Computed values

| Crystal | Space group | Case | Functional | Remark | Substitution energy [eV] |
|---|---|---|---|---|---|
| TiCoNiSi6 | P3m1 | germanium-for-silicon substitution (Ge(Si)) (next to 3 Co, 6 Si and 1 Ti), 1 in 24 | DFT (PBEsol) | doubtful: it includes the strain energy of another functional's geometry | 0.65 |
| ordered SnS1.5Te0.5 | R-3m | phosphorus-for-tellurium substitution (P(Te)), 1 in 4 | DFT (PBEsol) | - | 1.28 |
| nevskite (BiSe) | P-3m1 | Cl substituting for Se (site 1 of 3), 1 in 18 | DFT (LDA) | doubtful: it includes the strain energy of another functional's geometry | -0.26 |
| α-Ti3C2Si | - | phosphorus-for-carbon substitution (P(C)), 1 in 16 | DFT (PBEsol) | - | 1.21 |
| TiPtSi | Pnma | indium-for-silicon substitution (In(Si)), 1 in 8 | DFT (PBEsol) | - | 2.51 |
| Mg3Au | P63/mmc | copper-for-gold substitution (Cu(Au)), 1 in 8 | DFT (PBEsol) | doubtful: it includes the strain energy of another functional's geometry | 1.60 |
| PbSnSTe | R3m | arsenic-for-tellurium substitution (As(Te)), 1 in 7 | DFT (LDA) | doubtful | 0.49 |
| TaMoSSe3 | P3m1 | bromine-for-sulfur substitution (Br(S)), 1 in 4 | rev-vdW-DF2 | - | 0.82 |
| Na2CdPb | F-43m | bismuth-for-cadmium substitution (Bi(Cd)), 1 in 8 | DFT (PBEsol) | - | 0.20 |
| half-Heusler LiMgP | - | selenium-for-phosphorus substitution (Se(P)), 1 in 16 | DFT (r2SCAN) | - | 0.18 |
| cubic Laves phase ScNi2 | - | aluminum-for-nickel substitution (Al(Ni)), 1 in 16 | PET-OMat-S (machine-learned potential) | - | -0.54 |
| ordered Hf0.25Ti0.75Si | Pm | scandium-for-hafnium substitution (Sc(Hf)), 1 in 4 | AM05 | doubtful: it includes the strain energy of another functional's geometry | 0.13 |
| CoPt2NiSi4 | Pm | Fe substituting for Ni, 1 in 4 | MACE-MPA-0 (machine-learned potential) | - | 0.09 |
| CuAu-I ordered In0.5Ga0.5As | P-4m2 | silicon-for-gallium substitution (Si(Ga)), 1 in 8 | DFT (LDA) | doubtful: it includes the strain energy of another functional's geometry | 1.30 |
| ordered GaP0.75As0.25 | R-3m | selenium-for-arsenic substitution (Se(As)), 1 in 4 | DFT (r2SCAN) | doubtful: it includes the strain energy of another functional's geometry | 0.59 |
| ordered GaTe0.25Se0.75 | P3m1 | iodine-for-selenium substitution (I(Se)) (site 1 of 3), under +2.4% of biaxial strain in the (0001) plane, 1 in 12 | vdW-DF-cx | doubtful: it includes the strain energy of another functional's geometry | 0.86 |
| L12 TaAl3 | - | copper-for-aluminum substitution (Cu(Al)), 1 in 24 | DFT (PBE) | - | -0.45 |
| HfSeTe | P3m1 | antimony-for-selenium substitution (Sb(Se)), 1 in 9 | PBE+D3(BJ) | - | 2.11 |
| Sb2STe2 | R3m | bromine-for-tellurium substitution (Br(Te)) (6-fold site), 1 in 14 | PET-OMat-S+D3(BJ) (machine-learned potential) | - | -0.96 |
| A15 V3Co | - | nickel-for-cobalt substitution (Ni(Co)), 1 in 8 | DFT (LDA) | doubtful: it includes the strain energy of another functional's geometry | 0.23 |
| CoRhAl6 | P-6m2 | Sn substituting for Al (next to 3 Rh), 1 in 24 | PET-OMat-S (machine-learned potential) | - | 1.91 |
| Ni5Au7AgIn3 | Amm2 | Ga substituting for In (next to 10 Au and 2 Ni), 1 in 6 | PET-OMAD-S (machine-learned potential) | - | -0.06 |
| Ba2SnTiO6 | Fm-3m | In substituting for Sn, 1 in 4 | DFT (PBEsol) | doubtful: it includes the strain energy of another functional's geometry | 1.76 |
| Cd3SSe2 | P-3m1 | In substituting for Cd (next to 6 Se), 1 in 12 | SCAN | doubtful: it includes the strain energy of another functional's geometry | -0.15 |
| ordered Zr0.5Ti0.5O2 | I-4m2 | scandium-for-titanium substitution (Sc(Ti)), under -1% of biaxial strain in the (001) plane, 1 in 5 | PET-OMat-S+D3(BJ) (machine-learned potential) | - | 0.50 |
| Si2N2O | Cmc21 | Ge substituting for Si, 1 in 12 | DFT (PBEsol) | - | 2.81 |
| Bi3V3N8 | Pm | germanium-for-bismuth substitution (Ge(Bi)) (site 1 of 3), 1 in 6 | DFT (LDA) | - | -1.38 |
| Zr4Al2CN | P-3m1 | boron-for-carbon substitution (B(C)), 1 in 4 | DFT (PBEsol) | - | 1.30 |
| SnCuO2 | P4mm | antimony-for-copper substitution (Sb(Cu)), 1 in 8 | MACE-MPA-0 (machine-learned potential) | doubtful: it includes the strain energy of another functional's geometry | -1.87 |
| Au2InGa2 | P63/mmc | cadmium-for-indium substitution (Cd(In)), 1 in 6 | DFT (PBE) | - | 0.17 |
| Ag11CuSn4 | Fmm2 | As substituting for Sn (site 1 of 2), 1 in 8 | vdW-DF-cx | doubtful: it includes the strain energy of another functional's geometry | 0.44 |
| In5Al2P6As | Imm2 | mercury-for-aluminum substitution (Hg(Al)) (next to 4 P), 1 in 4 | DFT (PBE) | - | 2.09 |